Calculated properties

compound; space group; functional; remark; net magnetic moment μ [μB per atom]
monoclinic Ba2SbTe; P2_1/c, no. 14; DFT (r2SCAN); -; 0.00
CeYS2; R-3m; DFT (PBE); -; 0.00
trigonal Li2Mg3C9Cl8; P-3m1, no. 164; r2SCAN+rVV10; -; 0.00
hexagonal LaNiZn; P-62m, no. 189; DFT (PBE); -; 0.00
cubic ZrNH; F-43m, no. 216; DFT (r2SCAN); -; 0.00
BaCd(SO4)2; P-3c1; hybrid DFT (HSE06); -; 0.00
LaNi2BP2; I4/mmm; DFT (r2SCAN); -; 0.00
orthorhombic germanium tetrahydride (GeH4); Immm, no. 71; r2SCAN+D4; -; 0.00
triclinic Cs2CoGaO4; P1, no. 1; r2SCAN+rVV10; -; 0.00
orthorhombic sodium monouranate (Na2UO4); Cmmm, no. 65; DFT (r2SCAN); -; 0.00
TlFeF4; P21/m; r2SCAN+U; -; 0.00
orthorhombic CaSnS2; Pmmn, no. 59; vdW-DF-cx; -; 0.00
orthorhombic LiTiNS; Pmmn, no. 59; r2SCAN+rVV10; -; 0.00
rhombohedral NaBiTe2; R-3m, no. 166; DFT (PBE); -; 0.00
hexagonal Hf6CoSb2; P-62m, no. 189; DFT (r2SCAN); -; 0.00
tetragonal Li2EuSiSe4; I-42m, no. 121; DFT (r2SCAN); -; 0.00
tetragonal ThMn2B2; I4/mmm, no. 139; DFT (r2SCAN); the magnetic order is undecided; 0.76
orthorhombic LiAl(CN2)2; Pmma, no. 51; DFT (r2SCAN); -; 0.00
K2NiF4-type calcium orthogermanate; -; hybrid DFT (HSE06); -; 0.00
monoclinic Pb5S2I6; C2/m, no. 12; DFT (PBE); -; 0.00
triclinic Fe3(HPO4)2(OH)5·2H2O; P1, no. 1; r2SCAN+U+rVV10; -; 0.00
monoclinic lithium metavanadate (LiVO3); P2_1/m, no. 11; r2SCAN+rVV10; -; 0.00
cubic LiTiPtIn; F-43m, no. 216; optB86b-vdW; -; 0.00
clinopyroxene MgFeSi2O6; C2/c; r2SCAN+U; -; 0.00
V2Co3RhGa2; P-4m2; DFT (PBE); -; 0.50
tetragonal BiMnO4; I4_1/amd, no. 141; DFT (r2SCAN); -; 0.00
monoclinic LuHfBO5; C2/c, no. 15; DFT (r2SCAN); -; 0.00
orthorhombic Cs2MnS2; Ibam, no. 72; DFT (PBE); -; 0.00
Cs2VAsO5; Pma2; DFT (r2SCAN); -; 0.00
LiSbO3; R-3; hybrid DFT (HSE06); -; 0.00
orthorhombic MnTi6TeO16; Cmm2, no. 35; r2SCAN+U; -; 0.00
tetragonal GeSi2O6; P4_32_12, no. 96; DFT (r2SCAN); -; 0.00